First-principles data

ordered Ge0.25Si0.75 (space group No. 115), substitutional barium impurity at the germanium site, alloy with ordered site occupancies by r²SCAN => minimum Ba–Si interatomic distance in charge state 0 3.04 Å, off-centre displacement of the Ba atom at charge 0 1.10 Å, minimum Ba–Si interatomic distance in charge state -1 3.10 Å, off-centre displacement of the Ba atom at charge -1 1.08 Å